Simulation summary

Within r2SCAN, ZrZnAlGe [Pmmm] is found to have a mass per unit volume of 6.30 g cm⁻³, a cohesion energy of 4.05 eV per atom and an electronic density of states at the Fermi level N(EF) of 0.41 per eV per atom.
Within r2SCAN, the (010) face of orthorhombic Pd2AlO6 [Cmmm] is found to have an E_vac − EF of 7.25 eV.